compound & space group & system & functional & remark & total spin moment per cell [μB] & maximum site-projected spin moment [μB] \\
\hline
Fr2NaRhF6 & Fm-3m & Cd substituting for Na, 1 in 4 & PBEsol & doubtful & 0.407 & 0.073 \\